* adsorbed CHCCH on Rh(100): r2SCAN+rVV10//rev-vdW-DF2 (remark: the same calculation in rev-vdW-DF2 missed its lab check) formation energy relative to CH4(g) and H2(g) 3.04 eV
* amorphous Al2O3 on (-201) β-Ga2O3, O atom (bonded to 3 Al at 1.73 to 2.15 Å; 4.5 Å from the defect's centre; 3.4 Å into the amorphous Al2O3 from the interface) at an O vacancy (charge 0; 2.6 Å into the amorphous Al2O3 from the interface) in a stack: PBEsol ΔSCF on HSE06 geometries (remark: atoms' shifts narrowly missed their lab check; one small model of the interface; the glass has partly ordered) O 1s binding energy shift with respect to the same atom without the defect -0.04 eV, initial-state component of the O 1s CLS vs. the same atom in the defect-free cell -0.04 eV, final-state (screening) contribution to the O 1s binding energy shift relative to the same atom in the defect-free structure 0.00 eV
* clean (11-20) surface of the 4H polytype of SiC, C atom (in C2H5Zn; bonded to 2 H, C and Zn, and to Si of the surface) of reacted ZnEt2 (split into C2H5Zn (on C and Si) and C2H5 (on Si)), θ = 0.93 nm⁻²: r2SCAN+rVV10 (remark: other products may be lower) min. C-H bond distance 1.10 Å, longest C–H bond 1.11 Å, carbon–carbon bond length 1.53 Å, d(C–Zn) 2.04 Å, C–Si bond length to the surface 2.20 Å, Δz above the uppermost heavy atom of the adsorbate-free surface 2.0 Å
* aminated m-HfO2(001) surface with bridging NH2 and bridging OH coverages of 3.8 and 3.8 nm⁻², respectively, N atom (bonded to 2 H and N, and to Hf of the surface; donating an H bond to O) of intact adsorbed N2H4, θ = 0.95 nm⁻²: r2SCAN+rVV10 (remark: the surface is metastable, as it has a lower form) d(N–H) 1.02 Å, nitrogen–nitrogen bond length 1.43 Å, N–Hf bond length to the surface 2.44 Å, donated H-bond length (H···O) 2.20 Å, Δz above the uppermost heavy atom of the adsorbate-free surface 1.0 Å